Calculated properties

Q: What does DFT (r2SCAN) give for nitrogen incorporated in place of oxygen in an amorphous Ga-Zn-O network (Ga-to-Zn ratio of 2 to 1) (charge -1, as a nitride ion, with N bonded to Ga at 1.86 Å, Ga at 1.86 Å, Ga at 1.89 Å, Zn at 2.05 Å) (remark: a learned potential made the glass)?
A: The highest harmonic wavenumber of the defect's atoms, with the host held is 818 cm-1 and the Bader charge of that N is -1.62 e.

Q: What does DFT (PBEsol) give for wurtzite Al₀.₇₅Sc₀.₂₅N co-doped with Zn (8.33% of cation sites) and Si (8.33% of cation sites) (unstressed single-domain crystal, disorder represented by a single Al₂₈Sc₁₂Si₄Zn₄N₄₈ quasirandom cell) (remark: not checked against measurements)?
A: The elastic constant C11 is 304 GPa, the elastic constant C12 is 144 GPa, the elastic constant C13 is 125 GPa, the elastic constant C33 is 233 GPa and the elastic constant C44 is 92 GPa.

Q: What does rev-vdW-DF2 give for a 3-layer MoS₂ nanosheet with AbA CaC AbA interlayer registry (bottom-up stacking notation, uppercase anions) (remark: not checked against measurements)?
A: The spacing between the facing atomic planes of layers 1 and 2 (from the bottom) is 3.018 Å and the spacing between the facing atomic planes of layers 2 and 3 (from the bottom) is 3.018 Å.

Task: estimate the LAK on r2SCAN geometries result for an O atom (bonded to 3 Ga; 3.46 Å from the defect) at an O vacancy holding one H (charge +1; as H on metal; the missing O was bonded to 2 In and 1 Ga; nearest metals Ga at 1.7 Å, In at 2.1 Å, In at 3.3 Å, In at 3.5 Å and Ga at 3.6 Å) in amorphous InGaZnO_x (In/Ga/Zn molar ratio 2/3/1) (remark: such values missed their lab check; a learned potential made the glass).
Answer: quadrupole coupling C_Q of ¹⁷O 5.18 MHz

Q: What does r2SCAN+rVV10 give for Te-alloyed anatase TiO₂ with 4 Te on the Ti sublattice per 8 formula units (one special quasirandom structure, stress-free, space group P1, axes of the ideal anatase cell ordered a ≤ b) (remark: not checked against measurements; the anatase cell is partly reconstructed; functionals give different forms of the anatase cell; the cell is polar, so this may be a frozen ferroelectric's response; includes local shifts around the defects)?
A: The ionic polarization from formal charges is 28.7 μC/cm².

Task: estimate the rev-vdW-DF2 result for an ordered monolayer of the silanetriol C10H7F17O3Si (O-H* + R-Si(OH)3 → O-Si(OH)2R* + H2O, R = 1H,1H,2H,2H-perfluorodecyl) on hydroxylated α-Al2O3(0001), with 15.3 bridging OH per nm² (2.56 molecules per nm², 1 per cell) (remark: this kind of calculation missed its lab check; such tilts were far too large; the silanes aren't cross-linked).
Answer: tilt of the tails from the surface normal 53 degrees

Task: estimate the hybrid DFT (HSE06) result for ZrO₂:Y,Nb (3.12 and 3.12 cat%, respectively) in the monoclinic P21/c phase (zero stress, one Zr₃₀YNbO₆₄ special quasirandom structure (SQS)) (remark: not checked against measurements).
Answer: computed band gap (counting any defect levels) 4.63 eV

Task: estimate the DFT (PBEsol) result for Y-doped m-ZrO₂ (P21/c), 12.5 cat% Y, with 3.12% compensating O vacancies (in-plane cell vectors of the polar phase's (001) plane scaled by +2% biaxial strain, own orientation of lowest energy, one special quasi-random Zr₂₈Y₄O₆₂ cell) (remark: not checked against measurements).
Answer: shortest edge of the pseudocubic cell 5.178 Å, middle edge of the pseudocubic cell 5.191 Å and longest edge of the pseudocubic cell 5.374 Å

Q: What does PBEsol ΔSCF on r2SCAN+rVV10 geometries give for a C atom (in C10H24N3W; bonded to N and 3 C; one of 2 alike) of the adsorbed product of the step N-H* + W(NtBu)2(NMe2)2 → N-W(NtBu)2(NMe2)* + HNMe2 on β-Si3N4(0001) with 6.0 NH2 and 6.0 NH per nm² (coverage 0.67 per nm²) (remark: its lab check passed, but had no case like this; the product may have lower forms)?
A: The core-level C 1s binding energy (from the vacuum level of the adsorbate-free surface, calibrated to one measured line) is 290.22 eV.

Q: What does DFT (PBEsol) give for In₃Mg (Pm3̄m, #221) (r2SCAN-relaxed structure)?
A: The ballistic conductance per area (across the (001) plane) is 0.789 ×10¹⁵ S/m², the ballistic conductance per area (across the (110) plane) is 0.805 ×10¹⁵ S/m² and the ballistic conductance per area (across the (111) plane) is 0.791 ×10¹⁵ S/m².

Task: estimate the DFT (r2SCAN) result for In on Zn's site in InGaZnO4 (P2/m) (Ga and Zn ordered in rows, charge +1, atom: O with 4 In at 2.06 to 2.19 Å, 2.1 Å from the defect).
Answer: Bader charge of O (ground state) -1.28 e and change in the Bader charge of O (from the perfect crystal) 0.00 e

Task: estimate the RPBE//rev-vdW-DF2 result for the reaction H2O* + Cl* → HCl* + OH* on Si-terminated C49-TiSi2(021) (axes a < c < b) (remark: not checked against measurements).
Answer: reaction energy (each species adsorbed separately) 0.13 eV

Task: estimate the DD-PBE0 result for H interstitial in 5:1:3 (In:Ga:Zn) amorphous In-Ga-Zn oxide (Fermi level at the conduction band edge, relative to ½H₂) (remark: a learned potential made the glass; not checked against measurements).
Answer: standard deviation over samples of the formation energy at the most stable site (charge +1) 0.14 eV and standard deviation over samples of the formation energy at the most stable site (charge -1, counting only the hydride at -1) 0.33 eV

Task: estimate the transition-state theory on rev-vdW-DF2//r2SCAN+rVV10 result for the reaction O-H* + O-Hf(NMe2)3* → (O)2Hf(NMe2)2* + HNMe2 (later ligand exchange; following O-H* + Hf(NMe2)4 → O-Hf(NMe2)3* + HNMe2; the grafted Hf is bonded to one O and one OH of the surface) on non-crystalline Ta₂O₅ with 4.7 surface OH per nm² (surface supercell of 1.27 nm²) (remark: r2SCAN+rVV10 missed its lab check on barriers; one patch of a glass that a learned potential made; the products lie above the transition state).
Answer: log10 of the rate constant of crossing the barrier in s⁻¹ (from the start of the path, 100 °C) 4.4, log10 of the rate constant of crossing the barrier in s⁻¹ (from the start of the path, 200 °C) 6.1, log10 of the rate constant of crossing the barrier in s⁻¹ (from the start of the path, 300 °C) 7.3 and log10 of the rate constant of crossing the barrier in s⁻¹ (from the start of the path, 400 °C) 8.1

Q: What does optB88-vdW//rev-vdW-DF2 give for ring cleavage of surface-bound cyclo[CCCH(O)CHCHCH] to give the open-chain species CHCHCHCCCHO* on Ru(101̄1) (remark: not checked against measurements)?
A: The reaction energy (each species adsorbed separately) is -0.67 eV.

Task: estimate the r2SCAN+rVV10 result for the band of the symmetric Si-H stretch of SiH3 bonded to Ge (one mode per cell) at the reacting site after the step Si2H6(g) → SiH3* + SiH3* (at the two atoms of one dimer (bare Si and bare Ge)) on otherwise hydrogen-saturated 2×1 silicon (001) surface (simulation cell of 2.4 nm²) (remark: the product may have lower forms).
Answer: mean length of the stretching bonds 1.484 Å and Cartesian force constant between the bond's two atoms (along the bond) 16.7 eV/Å²

Q: What does r2SCAN+rVV10 give for Ce-substituted Hf₀.₅Zr₀.₅O₂ (monoclinic, P21/c) with a Ce cation fraction of 6.25% (in-plane cell vectors of the polar phase's (111) plane scaled by +1% biaxial strain, own orientation of lowest energy, one special quasi-random Hf₁₅Zr₁₅Ce₂O₆₄ cell) (remark: not checked against measurements)?
A: The mean static permittivity (at fixed strain) is 21.0, the static permittivity normal to the film (at fixed strain, with its long axis at about 55° to the film's normal, its twofold axis at about 55° to the film's normal and the normal within its obtuse angle) is 22.2, the mean optical permittivity is 5.04, the lowest principal static permittivity (at fixed strain) is 18.7, the middle principal static permittivity (at fixed strain) is 21.3 and the highest principal static permittivity (at fixed strain) is 22.8.

Task: estimate the CCSD(T)//ωB97X-D3(BJ) result for the gas-phase dissociative electron attachment e⁻ + NiCp → Ni⁻ + Cp (remark: not checked against measurements).
Answer: thermochemical threshold energy at 0 K 2.09 eV

Task: estimate the PBE0-D3(BJ)//ωB97X-D3(BJ) result for the TeOF⁻ + F dissociation channel of electron attachment to an isolated TeOF₂ molecule (remark: not checked against measurements).
Answer: thermochemical threshold energy at 0 K 2.07 eV

Task: estimate the RPBE//rev-vdW-DF2 result for the reaction H2O* + I* → HI* + OH* on Mo(110).
Answer: activation barrier from the separately adsorbed reactants 1.42 eV

Q: What does DFT (r2SCAN) give for a Zn atom (bonded to 4 O; to 5 O without the defect; 2.49 Å from the defect) at an O vacancy holding one H (charge +1; as H on metal; the missing O was bonded to 1 Ga and 3 Zn; nearest metals Ga at 1.7 Å, Zn at 1.9 Å, Zn at 2.5 Å, Zn at 2.6 Å and Zn at 3.2 Å) in amorphous InGaZnO_x (In/Ga/Zn molar ratio 1/1/4) (remark: not checked against measurements; a learned potential made the glass; includes a lasting rearrangement of the glass; without the cell's charged background, about 0.2 eV higher per unit of positive charge; with the core hole its sign may differ)?
A: The initial-state Zn 1s binding-energy shift (relative to its element's mean in the defect-free film) is -0.02 eV and the initial-state Zn 1s binding-energy shift (relative to the same atom without the defect) is -0.03 eV.

Q: What does ωB97M-V//PBE0-D3(BJ) in PySCF give for the gas-phase reaction AlH(CH3)Cl → AlH(CH3) + Cl (remark: not checked against measurements)?
A: The reaction enthalpy at 298 K is 516.7 kJ/mol.

Task: estimate the ωB97M-V/C-PCM//B3LYP-D4 result for aqueous Si-O scission with the H₃PO₄/H₃O⁺ pair as the etchant (Si(OH)₃-OSiH₃ cluster for SiO₂) (microsolvated by 3 additional H2O, c(preassociated etchant) = 1 mol/L, competing associative path, not the lowest path found) (remark: this method missed its lab check).
Answer: Gibbs energy barrier at 25 °C (largest rise from the reactants or any minimum reached first) 75.0 kJ/mol

Q: What does B2GP-PLYP-D3(BJ)//ωB97X-D3(BJ) give for the gas-phase dissociative electron attachment e⁻ + Hdmap → (CH3)2NCH2C(CH3)OH + H⁻ (parent molecule: 1-dimethylamino-2-propanol) (remark: not checked against measurements)?
A: The thermochemical threshold energy at 0 K is 3.29 eV.